crystal	system	functional	remark	result
gas-phase dissociation Te(tBu)F → TeF + tBu	-	B2GP-PLYP-D3(BJ)//ωB97X-D3(BJ)	not checked against measurements	0 K bond dissociation energy 2.12 eV
dissociation of adsorbed BH$_3$ into adsorbed BH$_2$ and H on Cl-precovered Mo(110) (5.3 Cl atoms per nm²)	1.12 nm² cell	harmonic transition-state theory on rev-vdW-DF2	this method missed its lab check on clean surfaces' barriers	log10 of the rate constant of the forward reaction in s⁻¹ at 200 °C 11.1; log10 of the rate constant of the forward reaction in s⁻¹ at 300 °C 11.6; log10 of the rate constant of the forward reaction in s⁻¹ at 400 °C 11.9